Computed values

According to r2SCAN, triclinic LiAgHgSiSe₃Te in P1 has a formation energy from the elements of -0.52 eV per atom.

According to HSE06, orthorhombic NiInSn in Ima2 has a formation energy from the elements of -0.17 eV per atom.

At the HSE06 level, orthorhombic PdMn₃B₂ in Fmm2 shows a formation energy from the elements of -0.04 eV per atom.

At the SCAN+rVV10 level, tetragonal VIr₂Zn in P4/mmm shows a formation energy from the elements of -0.50 eV per atom.